Calculations on Hf$_{0.5}$Zr$_{0.5}$O$_{2}$:Ti (25 cat%) in the monoclinic P21/c phase (stress-free, one quasi-random Hf12Zr12Ti8O64 cell) with HSE06 on r2SCAN+rVV10 geometries (remark: not checked against measurements) yield a calculated energy gap (counting any defect levels) of 4.36 eV.
Calculations on Mo(CH3NCH2)(N(CH3)2)3 adsorbed on Mo(110) precovered with 9.1 C per nm² (1.75 nm² cell) with optB88-vdW//rev-vdW-DF2 (remark: the same calculation in rev-vdW-DF2 missed its lab check on clean surfaces; the surface itself rearranges; the layer has a lower arrangement that the search missed; may include a further rebuilding of the surface) yield a formation energy referenced to solid Mo and gas-phase CH$_{4}$, NH$_{3}$ and H$_{2}$ of 4.70 eV and a coverage-induced change in adsorption energy from the clean surface (positive if weaker) of 0.25 eV.
With PBEsol + Boltzmann transport with a constant mean free path, we obtain for orthorhombic barium monogermanide (Cmcm, No. 63) (r2SCAN structure, axes c < a < b) (remark: the same calculation in r2SCAN missed its lab check; the mean Hall coefficient's sign depends on the scattering that is assumed; so anisotropic that a polycrystal's value can lie far from the mean) a low-field ordinary Hall constant at 295 K for a field applied along the a direction (positive if hole-like) of -29.8 ×10⁻¹⁰ m³/C, an ordinary Hall effect (OHE) coefficient in a weak b-axis magnetic field at 295 K (negative for electrons) of 4.60 ×10⁻¹⁰ m³/C, a weak-field ordinary Hall constant at 295 K for a c-axis field (positive if hole-like) of -28.6 ×10⁻¹⁰ m³/C and an orientation-averaged normal Hall coefficient at 295 K (low field, negative for n-type conduction) of -18.0 ×10⁻¹⁰ m³/C.
Calculations on the oxygen self-interstitial ($\mathrm{O_{i}}$) in monoclinic hafnia (charge +1, spin 1/2, about C1 symmetry, nucleus: O with 3 Hf at 2.07 to 2.13 Å and 1 O at 2.20 Å, 2.2 Å from the atom with the most spin) with r2SCAN on HSE06 geometries yield an eQV_zz/h at the ¹⁷O nucleus of -2.33 MHz and a N↑ − N↓ in the atom's Voronoi cell of 0.210 electrons.
Calculations on CH$_{2}$NH* → CH$_{2}$N* + H* on the Si-terminated NiSi$_{2}$(111) surface with rev-vdW-DF2 (remark: this method missed its lab check) yield a barrier height from the adsorbed reactant to the transition state of 1.09 eV and a saddle-point energy with respect to the gaseous reactant of -0.33 eV.
With DFT (r2SCAN), we obtain for the complex formed by nitrogen incorporated on the oxygen sublattice and a lanthanum-site vacancy (NO–VLa) in rhombohedral LAO (R$\bar{3}$c, No. 167) (charge +2, C1 symmetry, atom: the defect's N, with 2 O and 1 La as neighbours) (remark: the structure may be metastable in r2SCAN; further local modes may be missing) an on-site IFC along the stiffest principal axis (rest of the lattice fixed) of 47.5 eV/Å², a middle eigenvalue of the on-site force-constant matrix with all other atoms held fixed of 39.3 eV/Å² and a self-force constant along the softest principal axis with the rest of the lattice frozen of 7.57 eV/Å².
With hybrid DFT (HSE06), we obtain for a technetium substitutional (TcSi) in c-silicon (charge +1, spin 1, about Td symmetry, nucleus: Si with 3 Si at 2.36 Å and 1 Tc at 2.42 Å, 2.42 Å from the atom with the most spin, mean of 4 alike) (remark: not fully relaxed) a N↑ − N↓ in the atom's Voronoi cell of -0.027 electrons, an integrated s spin density inside the atomic PAW sphere of -0.007 electrons, a local p-channel spin population (PAW-sphere projection) of -0.033 electrons and a d contribution to the site's PAW-sphere spin magnetisation of 0.008 electrons.
Calculations on the negative-ion formation pathway Ir(OAc) + e⁻ → OAc⁻ + Ir in the gas phase with CCSD(T)//ωB97X-D3(BJ) (remark: not checked against measurements; a ground state's spin is unsure) yield a thermochemical threshold at 0 K of -0.06 eV.
Calculations on an O atom (bonded to 1 In, 1 Ga and 1 Zn at 1.81 to 2.05 Å) in amorphous phase of InGaZnO$_{4}$ (3 K/ps quench) (defect-free, quenched sample 3) with r2SCAN with semicore states (remark: such values missed their lab check; a learned potential made the glass) yield a ¹⁷O quadrupole coupling C_Q (eQV_zz/h) of 5.67 MHz.
Calculations on the reaction Ti(N(CH3)2)(NH2)* → Ti(N(CH3)2)(NH)* + H* on N/Ti-terminated TiN(100) with optB88-vdW//rev-vdW-DF2 (remark: the same calculation in rev-vdW-DF2 missed its lab check; the barrier may be too low, as DFT didn't follow the whole path) yield a barrier height from the adsorbed reactant to the transition state of 0.83 eV.
Calculations on Er on Ta's site in B-Ta2O5 (C2/c) with r2SCAN with HSE06 band edges + a polaron self-interaction correction (remark: a charge may not be stable; the host's gap is unsure; the carriers probably lie mostly on the host's atoms; 4f levels left out) yield a (2-/-) CTL above the VBM of 1.18 eV and a (2-/-) CTL below the CBM of 3.56 eV.
Calculations on an O atom (bonded to 1 In, 1 Ga and 1 Zn; 3.15 Å from the defect) at an O vacancy holding two H (charge +2; as one H on metal and a hydroxyl; the missing O was bonded to 2 In and 2 Zn; nearest metals In at 2.0 Å, Zn at 2.2 Å, In at 2.4 Å, Zn at 2.7 Å and Zn at 3.1 Å) in amorphous InGaZnO_x (In/Ga/Zn molar ratio 3/1/1) with DFT (r2SCAN) (remark: not checked against measurements; a learned potential made the glass; without the cell's charged background, about 0.2 eV higher per unit of positive charge; with the core hole its sign may differ) yield an initial-state contribution to the O 1s binding energy shift from the average over O atoms in the defect-free film of 0.46 eV and an O 1s binding energy shift in the initial-state approximation, relative to the same atom without the defect of 0.22 eV.
With rev-vdW-DF2//r2SCAN+rVV10, we obtain for the etch step (*NH)2(*O)SiF + H2O(g) → (*NH)(*O)SiF(OH) + *NH2 (H2O breaking the Si-N back bond; NH in place of two of the site's O neighbours) on α-cristobalite SiO2(101) with 4.9 single silanols per nm² (1.63 nm² cell) (remark: r2SCAN+rVV10 missed its lab check on barriers) an E$_{a}$ from the adsorbed state of 1.34 eV, a transition-state energy relative to the separated reactants of 0.73 eV and a reverse activation energy from an intermediate of 0.76 eV.
Calculations on vapor-phase HI addition to MoOF$_{4}$ producing Mo(OH)F$_{4}$I with ωB97X-D3(BJ) yield a ΔS$_{r}$(T = 298 K, P = 1 bar) of -129.1 J/(mol K) and a zero-point energy correction to the reaction enthalpy of 13.6 kJ/mol.
With DFT (r2SCAN), we obtain for an extra Si atom in amorphous Ta4N (relaxed from the largest voids, mean over sites) (remark: a learned potential made the glass) an electrons lost by Si at its resting site (Bader analysis) of -1.09 e, a volume enclosed by the zero-flux surfaces around Si at its equilibrium site of 16.8 Å3, a Si magmom, relaxed site of 0.0 μB and a shortest Si–X distance (X = any atom), relaxed geometry of 2.40 angstrom.
Calculations on HF adsorbed on β-Si3N4(0001) with 6.0 OH and 6.0 NH per nm² (coverage 0.67 per nm², intact) with CCSD(T)-corrected RPA+rSE//r2SCAN+rVV10 (remark: not checked against measurements; the surface is metastable, as it has a lower form) yield an adsorption energy, negative when adsorption is favourable of -0.46 eV.
Calculations on COOH* → CO$_{2}$* + H* on Al/Co-terminated CoAl(110) with optB88-vdW//rev-vdW-DF2 (remark: the same calculation in rev-vdW-DF2 missed its lab check) yield a barrier height from the adsorbed reactant to the transition state of 1.04 eV.
With ωB97X-D3(BJ), we obtain for gaseous Zn(OH)(hfac) (name: (hexafluoroacetylacetonato)(hydroxo)zinc) a shortest Zn–O bond length (central atom to ligand) of 1.789 angstrom, a maximum centre-to-ligand Zn–O distance of 1.961 angstrom, a narrowest O–Zn–O angle of 93 deg and a largest angle subtended at Zn by two O atoms of 136 deg.
With r2SCAN molecular dynamics, we obtain for a recoiling C atom in C (Fd-3m) (bonded to 4 C, 184-atom cell at 0 K, kicked about 3° off [110], 37° from pointing at a bonded neighbour, on a line that passes 0.1 Å from the C atom 2.5 Å ahead, one trajectory after a recoil of 61.6 eV) a distance of the primary knock-on atom (PKA) from its initial position at 2.15 fs of 0.66 angstrom, a distance of the primary knock-on atom (PKA) from its initial position at 3.27 fs of 0.96 angstrom, a distance of the primary knock-on atom (PKA) from its initial position at 4.9 fs of 1.38 angstrom, a distance of the primary knock-on atom (PKA) from its initial position at 7.16 fs of 1.83 angstrom, a distance of the primary knock-on atom (PKA) from its initial position at 10.89 fs of 2.27 angstrom and a distance of the primary knock-on atom (PKA) from its initial position at 16.48 fs of 2.87 angstrom.
Calculations on P on F's site in CaF2 (Fm-3m) with DD-RSH-CAM (remark: the host's gap may be too wide) yield a (-/0) CTL above the VBM of 8.70 eV, a (-/0) CTL below the CBM of 4.65 eV, a (2-/-) CTL above the VBM of 9.97 eV and a (2-/-) CTL below the CBM of 3.38 eV.
With r2SCAN+rVV10//rev-vdW-DF2, we obtain for CNH$_{2}$* decomposition to CNH* + H* on the Si termination of C49-TiSi$_{2}$(021) in the a < c < b cell setting (remark: not checked against measurements) a ΔE$_{rxn}$ (species adsorbed separately) of -0.14 eV.
Calculations on one Mo atom on free-standing monolayer 1H-WS2 with two neighbouring S vacancies in the upper face with rev-vdW-DF2 on r2SCAN+rVV10 geometries (remark: not checked against measurements; assumes that the spin changes freely) yield a penetration barrier from above, relative to the landing site of 4.00 eV and a bottom-to-top penetration barrier (E$_{b}$) from the as-landed adsorbed state of 1.14 eV.
Calculations on an O atom (bonded to 2 Ga and 1 Zn; 2.31 Å from the defect) at an O vacancy (charge 0; the missing O was bonded to 1 In and 3 Ga; nearest metals In at 1.8 Å, Ga at 2.0 Å, Ga at 2.3 Å, Ga at 2.3 Å and Zn at 3.5 Å) in amorphous InGaZnO_x (In/Ga/Zn molar ratio 2/3/1) with DFT (r2SCAN) (remark: such values missed their lab check; a learned potential made the glass) yield a ¹⁷O quadrupole coupling C_Q (eQV_zz/h) of 5.29 MHz and a quadrupole asymmetry parameter η of 0.62.
With LAK on r2SCAN geometries, we obtain for a Ga atom (bonded to 4 O; 3.68 Å from the defect) at an O vacancy (charge +2; the missing O was bonded to 2 In and 1 Ga; nearest metals In at 2.2 Å, Ga at 2.7 Å, Zn at 2.7 Å, In at 2.7 Å and Zn at 3.0 Å) in amorphous InGaZnO_x (In/Ga/Zn molar ratio 2/1/1) (remark: such values missed their lab check; a learned potential made the glass) a nuclear quadrupole coupling constant C_Q of ⁷¹Ga of -20.3 MHz.
Calculations on gaseous BaI (name: barium monoiodide) with PBE0-D3(BJ)//ωB97X-D3(BJ) (remark: not checked against measurements; probably a little low, as the bonds to iodine come out too short) yield a first VDE of the corresponding monoanion of 0.97 eV.
Calculations on a Mo atom (in MoO2; bonded to 2 O, and to 2 Ir of the surface) of the adsorbed product of the step MoO2Cl* → MoO2* + Cl* (earlier: MoO2Cl2 dissociates at its bond to Cl) on pristine iridium (111) substrate (coverage 0.98 per nm²) with RPBE ΔSCF on r2SCAN+rVV10 geometries (remark: not checked against measurements; the product may have lower forms; less sure for a transition metal in a compound) yield a Mo 3d5/2 core-electron binding energy shift (ΔCEBE) from Mo attached to 2 O and 2 Cl in an isolated MoO$_{2}$Cl$_{2}$ molecule after adding the work function of the surface without adsorbate of -4.95 eV.
Calculations on the gas-phase reaction AlCl2(Me-amd) → AlCl2 + Me-amd (Me-amd: N,N'-dimethylacetamidinato) with r2SCAN-D4//PBE0-D3(BJ) (remark: not checked against measurements) yield a bond dissociation enthalpy at 298 K of 489.0 kJ/mol.
With DFT (LDA), we obtain for perovskite SrTiO$_{3}$ with 1 substitutional Mg_Ti and 1 V_O in 8 formula units (lowest arrangement found, stress-free, space group Pm, pseudocubic axes a ≤ b ≤ c) (remark: not checked against measurements; the cell is polar, so this may be a frozen ferroelectric's response; omits the quantum motion that keeps real SrTiO3 non-polar; includes local shifts around the defects) an ionic polarization calculated from formal charges of 4.1 μC/cm².
With harmonic transition-state theory on optB88-vdW//rev-vdW-DF2, we obtain for the reaction Ni(tmeda)Cl2* → Ni(tmeda)Cl* + Cl* on Ni-terminated δ-Ni2Si(100) (axes b < a < c) (tmeda: tetramethylethylenediamine) (remark: the same calculation in rev-vdW-DF2 missed its lab check on barriers) a decadic logarithm of the forward rate coefficient in s⁻¹ at 200 °C of 10.6, a decadic logarithm of the forward rate coefficient in s⁻¹ at 300 °C of 11.1, a decadic logarithm of the forward rate coefficient in s⁻¹ at 400 °C of 11.5, a log10 k$_{b}$ (s⁻¹ per site, unit coverages) at 300 °C of 0.2 and a log10 of the fraction of gas-phase collisions with the surface that lead to reaction at 300 °C of 0.0.
Calculations on the gas-phase dissociative ionization e⁻ + SbH2(NMe2) → SbH2 + NMe2⁺ + 2 e⁻ with ωB97M-V//ωB97X-D3(BJ) (remark: not checked against measurements; a ground state's spin is unsure; the ion is taken intact, though it has a lower isomer) yield a thermochemical threshold at 0 K of 10.83 eV.
With PBEsol ΔSCF on r2SCAN geometries, we obtain for carbon incorporated on the arsenic sublattice (CAs) in CuAu-I ordered In$_{0.5}$Ga$_{0.5}$As (P$\bar{4}$m2, No. 115) (In and Ga in alternate (001) planes (the real alloy is mostly random), charge -1, atom: In with 1 C at 2.26 Å and 3 As at 2.66 to 2.69 Å, 2.3 Å from the defect) (remark: such values missed their lab check, which had only other elements; one k-point can split like atoms by about 0.3 eV) an In 3d core-level shift relative to the perfect crystal of -0.28 eV.
With B3LYP-D4/C-PCM, we obtain for the third transition state in the aqueous cleavage of the Si-F bond of Si(OH)F2-F by acid hydrolysis with H3O⁺ (3 further explicit waters, etchant at 1 mol/L, associative path; at this point: Si-F breaks and H transfer) a Si–F_LG distance (LG: leaving group) of 2.253 angstrom and an absolute value of the imaginary frequency of 233 1/cm.